Simulation summary

Formula & Method & Remark & Reaction barrier referenced to the separately adsorbed reactants [eV] \\
\hline
CH$_{2}$CO* + O* → CHCO* + OH* step on the (111) surface of Rh & r²SCAN+rVV10//rev-vdW-DF2 & the same calculation in rev-vdW-DF2 missed its lab check; a lower path, on which other bonds change too, may exist; the slab's lower magnetic state isn't used & 1.51 \\
reaction IrCp(CO)2* + O* → Ir(CO)2* + cyclo[CH(O)CHCHCHCH]* on Ir(211) & r²SCAN+rVV10//rev-vdW-DF2 & the same calculation in rev-vdW-DF2 missed its lab check; a pose with a barely broken bond is lower; a much lower path may exist; only an estimate, as no saddle converged & 2.57 \\